Simulation summary

[PBE] Al3PNSb (P3m1): volume = 19 Å³ per atom